r2SCAN+rVV10 gives bare InP(110) following fluorine adsorption, 5.4 × 10¹⁴ cm⁻² F added (1.47 nm² surface cell) (remark: a rebuilt layer, which a real surface needn't reach) a n_bb,broken per simulation cell of 3.
RPBE//rev-vdW-DF2 gives MoOBr4* → MoOBr3* + Br* on Mo(321) (remark: this method puts whole depositions too far uphill) an energy of reaction with all species adsorbed separately of -2.42 eV.
LC-ωPBE-D3(BJ)/SMD//B3LYP-D4 gives the aqueous cleavage of the Si-N bond of Si(NH2)3-NHSiH3 (a cluster model of silicon nitride) by water (helped by NH4⁺) (3 additional explicit water molecules, 1 M etchant, associative mechanism) (remark: this method missed its lab check) a reactant-complex free energy at 25 °C, referenced to the free reactants of 10.8 kJ mol⁻¹, a G_rel of the Si–O bond-forming, H-transfer transition state TS1 (25 °C, zero at separated reactants) of 41.8 kJ mol⁻¹, a Gibbs free energy at 25 °C of adduct intermediate Int1 referenced to the infinitely separated reactants of -10.2 kJ mol⁻¹, a TS2 free energy referenced to the free reactants (H-transfer step, T = 25 °C) of -2.5 kJ mol⁻¹, a Gibbs energy ΔG of the 2nd intermediate (addition complex) relative to the infinitely separated reactants at 25 °C of -29.3 kJ mol⁻¹ and a G(INT3, adduct) − G(separated reactants) at 25 °C of -25.5 kJ mol⁻¹.
DFT (r2SCAN) gives Ni substituting for Al at the Σ5 (210)[001] symmetric tilt grain boundary in CsCl-type NiAl (one antisite atom per 0.73 nm²) (remark: not checked against measurements) a min E_seg vs. substitutional solute in bulk NiAl (E_seg < 0: segregation favored) of -0.33 eV.
ωB97X-D3(BJ) gives gaseous BH3(PH3) (name: trihydrido(phosphine)boron) a distance between the central B atom and a coordinating H atom of 1.210 Å, a R_B–P of 1.923 Å, a hydrogen–boron–hydrogen angle of 114 degrees and a θ(H–B–P) of 104 degrees.
optB88-vdW//rev-vdW-DF2 predicts that the reaction Ni(iPr-dad)* → Ni(CH3CH(CH3)NCHCNCH(CH3)CH3)* + H* on Si-terminated NiSi2(111) (iPr-dad: 1,4-diisopropyl-1,4-diazabutadiene) (remark: the same calculation in rev-vdW-DF2 missed its lab check) has an activation energy from the adsorbed reactant of 1.10 eV.
ωB97M-V//ωB97X-D3(BJ) gives the gas-phase dissociation IrCp(PH3)⁻ → IrCp⁻ + PH3 (remark: not checked against measurements) a D(0 K) of 2.07 eV.
ωB97M-V/SMD//B3LYP-D4 predicts that the second intermediate in the aqueous cleavage of the Si-H bond of Si(OSiH3)3-H (a cluster model of silicon's native oxide) by NH2O⁻ (3 further explicit waters, etchant at 1 mol/L, associative path; at this point: adduct) has a bond order (Wiberg) of the Si–H linkage to the departing fragment of 0.70, an IAO charge on the central Si atom of 1.56 e and an IAO atomic charge on the departing H atom of -0.32 e.
DFT (r2SCAN) gives O on As's site next to a vacancy of Ga in zinc-blende GaAs in F-43m (charge -2) (remark: such values missed their lab check, which had only other elements; one k-point can split like atoms by about 0.3 eV) an initial-state contribution to the Ga 2p XPS binding-energy shift from the pristine crystal, averaged over 3 atoms 2.7 Å from the defect centre of 0.21 eV and an initial-state contribution to the Ga 2p XPS binding-energy shift from the pristine crystal, averaged over 6 atoms 4.2 Å from the defect centre of -0.63 eV.
HSE06//r2SCAN+rVV10 predicts that the reaction O(surface) + F2(g) → 2 F(surface) + 1/2 O2(g) on fluorinated α-Al2O3(0001) with a bridging F coverage of 15.3 per nm², in which 4.4 O per nm² have been replaced by 2 F each (1.37 nm² surface cell) (remark: not checked against measurements; a rebuilt layer, which a real surface needn't reach) has an average reaction energy from zero to this coverage of -3.81 eV.
transition-state theory on HSE06-D3(BJ)//r2SCAN+rVV10 gives HfCl4 adsorbed on a full inhibitor layer of butanethiol (bound by BuSH + OH* → C4H9S* + H2O; 5.6 per nm²), less one molecule per cell, on native copper oxide modeled as Cu2O(100) with 5.6 bridging OH nm⁻² (supercell area 1.43 nm², p_gas = 10 Pa) (remark: not checked against measurements; with estimated vibrations) a common logarithm of the fraction of sites occupied by the intact molecule at equilibrium at 250 °C, disregarding reactions of -8.8.
RPBE ΔSCF on r2SCAN+rVV10 geometries predicts that an N atom (bonded to 2 H and N, and to Ru of the surface; one of 2 alike) of intact adsorbed N2H4 on clean (110)-oriented RuAl surface (surface coverage 1.00 nm⁻²) (remark: its lab check passed, but had no case like this) has a N 1s core-electron binding energy (CEBE) from E_F on a scale anchored to one measured line of 401.13 eV.
DFT (r2SCAN) predicts that Tc on Ga's site in β-Ga2O3 in C2/m (on the Ga site with 4 O neighbours at a mean 1.84 Å, net spin 1 μB at charge +3 and 2 μB at charge +2, in a metastable form at charge +2) (remark: the host also self-traps holes; such barriers missed their lab check, and real ones can be far lower) has a classical hole capture barrier at charge +2 from the configuration coordinate diagram of 0.08 eV and an E_b (Marcus), hole capture, q = +2 of 0.08 eV.
rev-vdW-DF2//r2SCAN+rVV10 predicts that NF3/wz-ZnO(10-10), hydroxylated (terminal OH: 3.0 nm⁻², bridging OH: 3.0 nm⁻², H2O: 3.0 nm⁻²) (coverage 0.75 per nm², reacted: split into NO (with O from the surface, unbound), 2 × F (unbound) and F (on Zn), 3 F-N bonds opened) (remark: not checked against measurements; other products may be lower) has a ΔE_ads, reactive, from the gas phase (exothermic < 0) of -3.73 eV.
ωB97M-V without VV10//ωB97X-D3(BJ) gives gaseous GeCl2(NMe3) (name: dichloro(trimethylamine)germanium) (remark: not checked against measurements) a mean static electronic polarisability of 16.3 Å³.
hybrid DFT (HSE06) gives TiNi2Cu in Pmmn (with the a axis shorter than b) (remark: not checked against measurements) a Sharvin conductance per unit area through the (111) plane of 0.619 ×10¹⁵ S/m² and a mean ballistic G/A, averaged over all planes of 0.629 ×10¹⁵ S/m².